First-principles data

## IrCa [Pm-3m]
PBE results
density: 9.72 g/cm³
energy above competing phases: 386 meV/atom
cohesive energy: 4.63 eV/atom
states at Fermi level: 0.54 per eV per atom

## B2SeS [P2/m]
r2SCAN+rVV10 results
density: 3.67 g/cm³
energy above competing phases: 19 meV/atom
cohesive energy: 4.94 eV/atom

## anti-PbO-type CoSe
r²SCAN results
density: 5.92 g/cm³
energy above competing phases: 94 meV/atom
cohesive energy: 3.84 eV/atom
states at Fermi level: 0.78 per eV per atom
lab value: CoSe (B8, P63/mmc): density = 7.647 g/cm³; CoSe (P63/mmc): cohesive energy = 721 kJ/mol (heats of formation)

## TlNbO4 [P2/c]
r2SCAN+rVV10 results
density: 7.88 g/cm³
cohesive energy: 5.51 eV/atom

## AlB2-type MoB2
r²SCAN results
density: 7.45 g/cm³
energy above competing phases: 177 meV/atom
states at Fermi level: 0.49 per eV per atom
lab value: density = 7780 kg/m³ (AlB2 type)

## Ba2RhIrSb2 [P-4m2]
r2SCAN+rVV10 results
density: 8.22 g/cm³
cohesive energy: 4.60 eV/atom
states at Fermi level: 0.488 per eV per atom

## Rh2Ti2Ba [I4/mmm]
r²SCAN results
density: 6.60 g/cm³
energy above competing phases: 188 meV/atom
cohesive energy: 4.92 eV/atom
states at Fermi level: 0.74 per eV per atom

## Th2AuN2H [R3m]
r2SCAN+rVV10 results
density: 10.02 g/cm³
cohesive energy: 6.07 eV/atom